{"formula": "perovskite SrZrO3 with 1 Ga substituting for Zr and 1 H interstitial per 8 formula units", "case": "most stable configuration found, fully relaxed, P1 symmetry, pseudocubic a ≤ b ≤ c", "xc": "PBEsol on r2SCAN+rVV10 geometries", "remark": "not checked against measurements", "mean Z*aa(Sr) [e]": 2.52, "average Sr Born charge Z* parallel to b [e]": 2.50, "mean Born effective charge Z*cc of Sr [e]": 2.48, "mean Z*aa(Zr) [e]": 5.84, "average Zr Born charge Z* parallel to b [e]": 5.85, "mean Born effective charge Z*cc of Zr [e]": 5.75}
{"formula": "SrTiO3 (perovskite, 8 f.u. cell, 4 Ba in place of Sr, 4 Zr in place of Ti)", "case": "single stress-free SQS cell, P1, axes apc ≤ bpc ≤ cpc", "xc": "PBEsol on r2SCAN+rVV10 geometries", "remark": "not checked against measurements", "mean Z*aa(Sr) [e]": 2.56, "average Sr Born charge Z* parallel to b [e]": 2.62, "mean Born effective charge Z*cc of Sr [e]": 2.56, "mean Z*aa(Ba) [e]": 2.69, "average Ba Born charge Z* parallel to b [e]": 2.73, "mean Born effective charge Z*cc of Ba [e]": 2.78}
{"formula": "RP-phase Sr5Ti4O13 with 1 Hf_Ti per 2 f.u.", "case": "zero stress, C2, axes of the ideal RP cell with a ≤ b", "xc": "PBEsol on r2SCAN+rVV10 geometries", "remark": "not checked against measurements", "mean Z*aa(Sr) [e]": 2.46, "average Sr Born charge Z* parallel to b [e]": 2.46, "mean Born effective charge Z*cc of Sr [e]": 2.67, "mean Z*aa(Ti) [e]": 7.02, "average Ti Born charge Z* parallel to b [e]": 7.01, "mean Born effective charge Z*cc of Ti [e]": 6.26}